DFT (r2SCAN) gives B on C's site next to a vacancy of C in 4H-SiC [P63mc] (in its lowest form at each charge) (remark: not checked against measurements) a relaxation volume (charge +1, Fermi level at the valence band top) of 4.5 Å³, a relaxation volume (charge +1, Fermi level at the conduction band bottom) of 4.9 Å³, a slope of the formation energy with tensile biaxial strain in the (001) plane (charge +1, Fermi level at the valence band top) of -126 meV/%, a slope of the formation energy with tensile strain under uniaxial stress along [100] (charge +1, Fermi level at the valence band top, minimum over orientations) of -70 meV/% and a slope of the formation energy with tensile strain under uniaxial stress along [100] (charge +1, Fermi level at the valence band top, maximum over orientations) of -25 meV/%.